formula & space group & functional & result & measured \\
\hline
Tl2CdSiTe4 & I-42m, #121 & r2SCAN+rVV10 & density 6.99 g/cm³; energy above competing phases -20 meV/atom; cohesive energy 2.96 eV/atom & density = 7.075 g/cm³ (tetragonal, X-ray density) \\
Ag16Al16Te7Se24S & C2, #5 & HSEsol & computed band gap with spin-orbit coupling 2.05 eV; density 5.16 g/cm³; energy above competing phases 16 meV/atom & - \\